Crystal & Space group & System & expt. & Theory & Result \\
\hline
sapphire (Al₂O₃) & - & temperature: 300 & thermal conductivity 33 W/(m K) (α, corundum, single crystal, along c, undoped) & hybrid DFT (HSE06) & lattice thermal conductivity along c at 300 K by the Boltzmann equation in HSE06 38.11 W/(m K) \\
Na1 Sn1 & Cmcm & - & Na1 Sn1 (I41/acd): formation enthalpy -12 kcal/mol (298 K) & rev-vdW-DF2 & formation energy -0.20 eV per atom \\